Computed values

compound, space group, system, functional, average volume per atom [Å3/atom]
Al1 In1 Sb2, "R3m, No. 160", -, SevenNet-l3i5 (machine-learned potential), 33.3
Mo2 Nb1 W1, "P4/mmm, No. 123", -, DFT-LDA, 15.5
Ga3 S3 Se1 Te2 Tl3, "P31m, No. 157", -, SevenNet-0+D3(BJ) (machine-learned potential), 26.8
Hf1 Ni2 Si2, "I4/mmm, No. 139", at p = 15 GPa, DFT (PBEsol), 12.4